Calculated properties

a P vacancy near the interface of Al2O3 on In-terminated InP(001), 1.9 Å into the InP from interface 2, the lower cation-terminated (001) face of InP against Al2O3, at a site bonded to 4 In / HSE06 (remark: one site in one model; one charge is only metastable; includes a wider rearrangement of the stack; this method missed its lab check) / ε(0/-1) − E_VBM, InP 1.89 eV / (0/-1) charge transition level below the CBM of InP -0.57 eV / (0/-1) charge transition level above the VBM of amorphous Al2O3 3.19 eV / (0/-1) charge transition level below the CBM of amorphous Al2O3 2.25 eV / ε(0/-3) − E_VBM, InP 1.82 eV / (0/-3) charge transition level below the CBM of InP -0.50 eV